{"formula": "Mg₂Pd₂Si", "sg": "C2/c, #15", "xc": "r2SCAN meta-GGA", "width of the hyperbolic frequency range [eV]": 0.00, "avg. Im ε_inter for λ from 800 to 2500 nm": 33}